Simulation summary

Task: estimate the GGA-PBEsol result for rhombohedral GeS₃Y₄ (space group R3̄m, No. 166).
Answer: excess of the states just below the Fermi level over those just above -0.70 % and density of states on the side that has fewer 0.39 per eV per atom